Computed values

* elementary step cyclo[CCH(O)CHCHCHCH]* + O* -> cyclo[CCCH(O)CHCHCH]* + OH* on the Ru(10$\bar{1}$1) surface: rev-vdW-DF2 (remark: this method missed its lab check) activation barrier from the separately adsorbed reactants 1.55 eV
* the reaction Mo(C6H6)2* + O* → Mo(cyclo[CCHCHCHCHCH])(C6H6)* + OH* on Mo(321): optB88-vdW//rev-vdW-DF2 (remark: the same calculation in rev-vdW-DF2 missed its lab check) activation barrier from the separately adsorbed reactants 1.97 eV
* reaction Rh(MeCp)(chd)* + O* → Rh(cyclo[C(CH2)CHCHCHCH])(chd)* + OH* on Rh(211), chd: 1,3-cyclohexadiene: RPBE//rev-vdW-DF2 activation barrier from the separately adsorbed reactants 1.18 eV
* Zn(C$_{2}$H$_{5}$)$_{2}$* + IrF$_{6}$* → Zn(C$_{2}$H$_{5}$)$_{2}$F* + IrF$_{5}$* on Ir(111): rev-vdW-DF2 (remark: this method missed its lab check; the path may rise further; only an estimate, as no saddle converged; a reactant or product has no intact minimum) activation barrier from the separately adsorbed reactants 0.55 eV